First-principles data

Calculations on a neutral N vacancy (site 2 of 2) in BN [P-6m2] (36-atom cell, B-rich) with SevenNet-l3i5 (machine-learned potential) (remark: doubtful: it includes the strain energy of another functional's geometry) yield an E_f of 4.09 eV.